First-principles data

Formula, Space group, Case, Functional, Remark, Result
Ga5AlN6, Cm, +3% biaxial strain in the (001) plane, GFN1-xTB (tight binding), -, energy relative to the unstrained structure 11.92 meV per atom; mean in-plane stress σ_∥ (positive = tensile) 4.781 GPa
monoclinic MoSSe, Cm, "(100) biaxial strain, ε = +1.5%", GFN1-xTB (tight binding), doubtful: it relaxed to a cell whose proportions differ from the given one's by over 8%, hole conductivity effective mass (directional harmonic mean) 1.248 m_0; energy relative to the unstrained structure 4.419 meV per atom; mean in-plane stress σ_∥ (positive = tensile) 2.418 GPa